When C17H18FeO (space group P1) is calculated with r2SCAN+rVV10, the calculated smallest valence-to-conduction band separation at the same k-point is 1.93 eV. When MgSnGe2Cl8 (space group P-1) is calculated with DFT-HSE06, the calculated smallest valence-to-conduction band separation at the same k-point is 3.83 eV, the calculated Eg^SOC is 3.56 eV and the calculated minimum direct band gap with spin-orbit coupling is 3.79 eV. When Li2Tl2NiF6 (space group R-3m) is calculated with DFT-HSE06, the calculated smallest valence-to-conduction band separation at the same k-point is 5.25 eV and the calculated Eg^SOC is 5.05 eV. We ran DFT-HSE06 on C9H5N (space group P-1) and found that its calculated smallest valence-to-conduction band separation at the same k-point is 3.88 eV and its calculated Eg^SOC is 3.79 eV. We ran DFT-HSE06 on Ag2Cr2VS6 (space group C2/m) and found that its calculated smallest valence-to-conduction band separation at the same k-point is 1.35 eV. When C13H18O2S5 (space group C2/c) is calculated with DFT-HSE06, the calculated smallest valence-to-conduction band separation at the same k-point is 3.07 eV and the calculated Eg^SOC is 3.06 eV. When NH4AlBr4 (space group I4_1/a) is calculated with DFT-HSE06, the calculated smallest valence-to-conduction band separation at the same k-point is 5.27 eV and the calculated Eg^SOC is 5.20 eV. When AuScAs2O7 (space group C2) is calculated with DFT-HSE06, the calculated smallest valence-to-conduction band separation at the same k-point is 3.71 eV, the calculated Eg^SOC is 2.95 eV and the calculated minimum direct band gap with spin-orbit coupling is 3.39 eV.